Computed values

Calculations on the aqueous cleavage of the Si-O bond of Si(OSi(OH)3)2(OH)-OSi(OH)3 (a cluster model of SiO2) by acid hydrolysis with H3O⁺ (microsolvated by 3 extra waters, 1 mol/L etchant, associative route) with ωB97M-V/SMD//B3LYP-D4 (remark: this method missed its lab check; probably too high, as the hydronium must stay beside the bond) yield an E_elec(RC) rel. to isolated reactants of -51.4 kJ mol⁻¹, an Eel(TS1, Si-O formation) − Eel(separated reactants) of 4.0 kJ mol⁻¹, an electronic energy of adduct IM1 with respect to the separated reactants of -2.9 kJ mol⁻¹, a relative electronic energy of TS2 (H transfer, separated reactants as zero) of 11.6 kJ mol⁻¹, an electronic energy of the second intermediate (adduct) relative to the isolated reactants of 4.8 kJ mol⁻¹ and an Eel(TS3, Si–O breaking and H transfer) − Eel(separated reactants) of 13.1 kJ mol⁻¹.